| crystal | case | theory | remark | bond length O-Si [Å] | bond length O-In (to the adsorbate) [Å] | hydrogen-bond length from H to its acceptor (accepted from O) [Å] |
|---|---|---|---|---|---|---|
| low-cristobalite SiO2 (101) facet terminated by single silanols at 4.9/nm² | surface O atom (bonded to Si, and to In of the adsorbate; accepting an H bond from O; 0.4 Å below the adsorbate-free surface's top heavy atom) beside the adsorbed product of the step O-H* + InMe3 → O-InMe2* + CH4, coverage 0.61 per nm² | r²SCAN+rVV10 | the product may have lower forms | 1.59 | 2.12 | 2.07 |